Calculated properties

GGA-PBE gives B27 iron monoboride (uniaxially strained by +2.25% along [010]) a longest distance from B to its first shell of neighbours of 1.816 Å and a mean transverse strain of -0.870 %. GGA-PBE predicts that MoFeB8 (C2/m, No. 12) (uniaxially strained by -0.75% along [010]) has a longest distance from B to its first shell of neighbours of 2.032 Å and a mean transverse strain of 0.129 %. GGA-PBEsol predicts that InBAlN3 (P21) (-3.6% uniaxial strain along [010]) has a longest distance from B to its first shell of neighbours of 1.629 Å and a mean transverse strain of 0.954 %. GGA-PBEsol predicts that MgAl3B8 (Pmmm, No. 47) (+3.6% (001) biaxial strain) has a longest distance from B to its first shell of neighbours of 1.827 Å and a strain normal to the (001) plane of -0.467 %. GGA-PBEsol gives alpha-lithium metaborate (under 2 GPa) a longest distance from B to its first shell of neighbours of 1.410 Å and a change in volume of -5.681 %. GGA-PBE gives MnFe2CoB2 (Cm, No. 8) (-1.6% (001) biaxial strain) a longest distance from B to its first shell of neighbours of 2.175 Å and a strain normal to the (001) plane of 1.159 %. rev-vdW-DF2 predicts that GaAl2BN4 (Pmm2, No. 25) has a longest distance from B to its first shell of neighbours of 1.476 Å. DFT-LDA gives FeCoPt2B4 (Pm, No. 6) (+0.8% (100) biaxial strain) a longest distance from B to its first shell of neighbours of 2.252 Å and a strain normal to the (100) plane of -0.698 %. GGA-PBE predicts that Sc4InB2N7 (Cm) (-1% biaxial strain in the (001) plane) has a longest distance from B to its first shell of neighbours of 1.420 Å and a strain normal to the (001) plane of 0.872 %. rev-vdW-DF2 gives Al3B5N8 (Pmm2, No. 25) (under 4 GPa) a longest distance from B to its first shell of neighbours of 1.632 Å and a change in volume of -8.371 %. GGA-PBE predicts that CoNi3B2 (Fmm2, No. 42) (-0.75% (001) biaxial strain) has a longest distance from B to its first shell of neighbours of 2.145 Å and a strain normal to the (001) plane of 0.591 %. GGA-PBE predicts that AlBP2 (Pm, No. 6) (uniaxially strained by +1% along [001]) has a longest distance from B to its first shell of neighbours of 2.215 Å and a mean transverse strain of -0.183 %. GGA-PBE gives AlB2N3 (Imm2, No. 44) a longest distance from B to its first shell of neighbours of 1.643 Å. DFT-LDA predicts that Fe3CoB2 (Fmm2, No. 42) (-0.8% (010) biaxial strain) has a longest distance from B to its first shell of neighbours of 2.104 Å and a strain normal to the (010) plane of 0.598 %. GGA-PBE predicts that RuB4 (Pnnm) (-2.4% uniaxial strain along [100]) has a longest distance from B to its first shell of neighbours of 2.226 Å and a mean transverse strain of 0.794 %. GGA-PBEsol predicts that Ga3Al2BN6 (Cm, No. 8) (under 6 GPa) has a longest distance from B to its first shell of neighbours of 1.759 Å and a change in volume of -2.683 %. GGA-PBEsol gives Sc3BN4 (Pm, No. 6) (under 3 GPa) a longest distance from B to its first shell of neighbours of 1.510 Å and a change in volume of -2.437 %. GGA-PBEsol gives Re3B (Cmcm, No. 63) (uniaxially strained by -1% along [100]) a longest distance from B to its first shell of neighbours of 2.231 Å and a mean transverse strain of 0.336 %. PBE+D3(BJ) predicts that GaAl2B3N6 (Amm2, No. 38) has a longest distance from B to its first shell of neighbours of 1.673 Å. GGA-PBEsol gives orthorhombic iron tetraboride (-1.5% (010) biaxial strain) a longest distance from B to its first shell of neighbours of 2.094 Å and a strain normal to the (010) plane of 0.681 %. r²SCAN gives In2BSb3 (Imm2, No. 44) (uniaxially strained by -2.4% along [001]) a longest distance from B to its first shell of neighbours of 2.462 Å and a mean transverse strain of 0.820 %. r²SCAN predicts that orthorhombic chromium monoboride (uniaxially strained by -2% along [010]) has a longest distance from B to its first shell of neighbours of 1.766 Å and a mean transverse strain of 0.461 %. r2SCAN+D3(BJ) predicts that AlB4N3As2 (Cm, No. 8) (under 3 GPa) has a longest distance from B to its first shell of neighbours of 1.511 Å and a change in volume of -7.782 %. GGA-PBEsol gives Fe2NiPtB4 (Pm) (-2% biaxial strain in the (001) plane) a longest distance from B to its first shell of neighbours of 2.366 Å and a strain normal to the (001) plane of 3.278 %. GGA-PBEsol gives chromium tetraboride (Immm, No. 71) (+2% (010) biaxial strain) a longest distance from B to its first shell of neighbours of 1.846 Å and a strain normal to the (010) plane of -0.614 %. GGA-PBEsol predicts that FeNiB2 (Pmc21, No. 26) has a longest distance from B to its first shell of neighbours of 2.150 Å. PBE+D3(BJ) gives AlB3N4 (Pmm2, No. 25) a longest distance from B to its first shell of neighbours of 1.579 Å. GGA-PBE predicts that CaMgB8 (Pmn21, No. 31) (-1.5% (001) biaxial strain) has a longest distance from B to its first shell of neighbours of 1.872 Å and a strain normal to the (001) plane of 0.792 %. GGA-PBEsol gives BAl3As4 (Amm2) (+3% biaxial strain in the (100) plane) a longest distance from B to its first shell of neighbours of 2.265 Å and a strain normal to the (100) plane of -1.540 %. GGA-PBE gives MoCoB (Pnma, No. 62) (+0.5% (010) biaxial strain) a longest distance from B to its first shell of neighbours of 2.434 Å and a strain normal to the (010) plane of -0.475 %. GGA-PBE predicts that FeCoB2 (Amm2, No. 38) (uniaxially strained by -1% along [100]) has a longest distance from B to its first shell of neighbours of 1.826 Å and a mean transverse strain of 0.380 %. GGA-PBEsol predicts that Ru3AuAlB7 (Pm, No. 6) (+1% (001) biaxial strain) has a longest distance from B to its first shell of neighbours of 2.235 Å.